formula; symmetry; system; method; remark; magnetic moment [μB per atom]
ordered FeIn0.25Al0.75; Pmmm, orthorhombic; -; MS1; doubtful: the cells may be in different spin or electronic states, so their differences needn't come from the stated change; 0.43
CaCoO2; Cmmm, orthorhombic; -; r²SCAN; -; 0.75
Al2Co2Ti(11-20) surface; R3m, rhombohedral; 4.1 Å thick film; r²SCAN; doubtful: the cells may differ in a second way, such as a distortion that only some of them made, so their differences needn't come from the stated change; 0.39
CoNi2Ru; R-3m, rhombohedral; -; r²SCAN; -; 0.80
MnFe2Ni3; P4/nmm; -; GGA-PBEsol; -; 1.39
InPr2Pt2; P4/mbm, tetragonal; -; GGA-PBEsol; -; 0.82
NiO4Te(1 1 0) surface; Imma, orthorhombic; 4.3 Å thick film; GGA-PBEsol; not the ground state; 0.33
Co4Ni(0 0 1) surface; Immm, orthorhombic; 6.1 Å thick film; GGA-PBEsol; -; 1.49
AlMn2Si(1 0 0) surface; I4/mmm, tetragonal; 3.7 Å thick film; r²SCAN; -; 1.77
PdV(1 0 0) surface; Pnma, orthorhombic; 13.8 Å thick film; HSE; -; 1.14
Co2GeIrNi3Si5; Pmm2, orthorhombic; -; r²SCAN; -; 0.09
K2O4OsRb(1 0 0) surface; I-4m2, tetragonal; 9.5 Å thick film; GGA-PBEsol; -; 0.12